First-principles data

| crystal | space group | system | functional | density of states within about 0.4 eV of the Fermi level [states/eV per atom] |
|---|---|---|---|---|
| IrW3Ta4 | Pmmm | hafnium substituting for tantalum (next to 8 W), Hf doping level: 4.17% | r2SCAN | 0.502 |
| AuRhNb6 | Pm-3 | neutral rhodium-on-gold antisite defect, supercell of 32 atoms | BEEF-vdW | 1.053 |